Compound	Space group	System	Method	Result
orthorhombic metaboric acid(110) surface	Pna21, No. 33	-	r²SCAN	surface energy σ 0.21 J m-2
Rb7NbBi2Sb2	P21	-	r2SCAN+rVV10	E_f -0.46 eV/atom
hexagonal Be1 Mo3 O8 Os1	P63mc, No. 186	temperature: 300	Boltzmann equation in PET-MAD, on a structure that the potential relaxed and DFT didn't	ratio of coherences' conductivity κC to total lattice thermal conductivity at 300 K (Boltzmann equation, machine-learned force field) 2.20 %; MLIP-BTE ratio of four-phonon to total scattering for heat-conducting modes at T = 300 K 2.0 %; κ-weighted median phonon MFP (MLIP, BTE, 300 K) 54.1 nm; MLIP lattice thermal conductivity in the a direction at 300 K from the phonon BTE 11.80 W/(m K); BTE-calculated LTC along the b axis at 300 K using a machine-learning force field (MLFF) 11.80 W/(m K); c-axis lattice thermal conductivity at 300 K from the Boltzmann transport equation with a machine-learned potential 9.15 W/(m K)
tetragonal Ag2 Cd1 Ge1 Te4	I-4, No. 82	temperature: 600, bands: hse06, carriers: electrons, doping: 19	AMSET without the carriers' screening of phonons (r2SCAN's bands fitted to HSE06's, with spin-orbit coupling)	polar optical phonon (POP) fraction of intrinsic electron scattering at 600 K 88 %; electron POP scattering rate at 600 K (undoped crystal) 26.1 per ps; σ (AMSET, ne = 10¹⁹ cm⁻³, T = 600 K) 275 S/cm; thermoelectric power from AMSET for 10¹⁹ electrons/cm³ at 600 K -188 μV/K
monoclinic B4 Os3 Rh1 Sr1	Pc, No. 7	-	r²SCAN	E_f -0.35 eV/atom
trigonal La1 Nb7 O19	P321, No. 150	-	HSE06, with a core hole and no reference	mean O 1s core-level binding energy from HSE06 core-hole calculations 526.62 eV
monoclinic Ag1 As2 Au1 Te2	P21/c, No. 14	-	HSE	calculated band gap 0.82 eV
monoclinic Hf5 N2 Zr2	C2/m, No. 12	-	r²SCAN	net magnetization 0.00 μB/atom